Computed values

[DFT (r2SCAN)] MnNiGe [P4/nmm]: ΔH_f = -0.29 eV atom⁻¹
[r²SCAN+rVV10] Tl2Pt3S4 [P2/m]: bulk modulus = 67 GPa
[DFT (r2SCAN)] LaPt2Al2 [I4/mmm]: net magnetic moment μ = 0.00 μB per atom
[a study of an altermagnet's splitting in HSE06 (with r²SCAN's k-mesh correction)] Cu2Mn2GeTe4 [Fmm2] (remark: from a coarse k-mesh): mean altermagnetic spin-splitting energy calculated with the HSE06 hybrid functional = 0.037 eV
[DFT (PBE)] SmCo3B2 [P6/mmm], spin-paired calculation: bulk modulus = 203 GPa
[DFT (r2SCAN)] Pb4MnTe5 [P-3m1]: ΔH_f = -0.48 eV atom⁻¹
[r²SCAN+D3] Mg(OH)2 [Pna21]: ρ = 2.57 g/cm^3, E_compound − E_competing phases = 50 meV per atom; vs measured: Mg(OH)2 (brucite, P-3m1): density 2.368 g/cm³ (X-ray density)
[DFT (r2SCAN)] FeOBr [Pmmn]: ρ = 4.54 g/cm^3, E_compound − E_competing phases = 12 meV per atom, cohesive energy = 4.18 eV atom⁻¹
[DFT (r2SCAN)] Mn2NiRh [P4/mmm]: ΔH_f = -0.38 eV atom⁻¹
[DFT (r2SCAN)] Na3SrMnO5 [P1]: net magnetic moment μ = 0.00 μB per atom
[DFT (PBE)] Cs3CrO4F [I4/mcm]: net magnetic moment μ = 0.00 μB per atom
[r²SCAN+rVV10] ThGeBi [I4/mmm]: average volume per atom = 27.8 Å3/atom